CGe<sub>2</sub>Si<sub>5</sub> (No. 121), +2.25% shear strain between [110] and [001] / DFT-HSE06 / ⟨d<sub>NN</sub>⟩ 2.101 Å / minimum distance from C to its nearest neighbors 1.939 Å / d<sub>max</sub> from C to its first coordination shell 1.957 Å
Zr-Ru-Au-Zn compound ZrRuAuZn (No. 47), on the lattice of ZrRuRhZn / DFT-r2SCAN / ⟨d<sub>NN</sub>⟩ 2.705 Å / mean distance d<sub>avg</sub> of the 14 nearest atoms from the Au site 2.887 Å